r2SCAN+rVV10 gives BCl<sub>3</sub> adsorbed on amorphous HfO<sub>2</sub> with 6.7 F per nm² (0.84 intact molecules per nm²) (remark: one small patch, and a learned potential made the glass; the surface is metastable, as it has a lower form) a shortest bond from adsorbate Cl to surface Hf of 2.62 Å, a shortest bond from adsorbate B to surface O of 1.45 Å and a largest change in B-Cl bond length on adsorption of 0.233 Å.
rev-vdW-DF2 gives the SiClI/HfSi(210) adsorption system (Si-terminated surface, crystal axes chosen so that b < c < a) a shortest bond from adsorbate Cl to surface Hf of 2.63 Å, a shortest bond from adsorbate Si to surface Hf of 2.58 Å, a shortest bond from adsorbate I to surface Hf of 2.99 Å, a Cl-Si bond length within the adsorbate of 2.28 Å and a Si-I bond length within the adsorbate of 2.69 Å.